bilayer BN (0° twist, sliding from Ab Bc to Ab Ca), 8 GPa pressure applied perpendicular to the layers, first letter is the lowest site, anion sites in capitals by optB86b-vdW (remark: not checked against measurements; sensitive to the choice of valence shells) -> shear domain wall energy (Frenkel-Kontorova model) 1.265 eV/nm, tensile DW energy (FK model) 2.026 eV/nm, tensile domain wall width (Frenkel-Kontorova model) 6.16 nm
parallel-aligned WS₂ bilayer undergoing in-plane interlayer translation from AbA BcB to AbA CaC registry, anion sites in capitals, lowest plane first, at a biaxial strain of +2% by rev-vdW-DF2 (remark: not checked against measurements; sensitive to the choice of valence shells) -> shear domain wall energy (Frenkel-Kontorova model) 0.956 eV/nm, tensile DW energy (FK model) 1.522 eV/nm, tensile domain wall width (Frenkel-Kontorova model) 6.21 nm